Computed values

| compound | symmetry | system | functional | remark | static dielectric constant |
|---|---|---|---|---|---|
| Mg2GeSiN4 | I-4, #82 | - | GGA-PBEsol | - | 9.1 |
| Cs3AgO | P63/mmc, #194 | -2% biaxial strain parallel to (10-10) | GGA-PBEsol | - | 11.1 |
| Au2WS4 | P-42m, #111 | under uniaxial strain of +3% in the [110] direction, other dimensions fixed | PBE+D3(BJ) | doubtful | 7.5 |
| cubic BAs | F-43m, #216 | - | LDA | - | 9.8 |